Simulation summary

Q: What does DFT (PBEsol) give for the (010) surface of AgBiO2 (C2/m) (3.5 Å film)?
A: The surface energy is 0.27 J m⁻².

Task: estimate the optB86b-vdW result for HfS<sub>3</sub> (No. 11) (remark: doubtful: it includes the strain energy of another functional's geometry).
Answer: heat of formation -1.41 eV atom⁻¹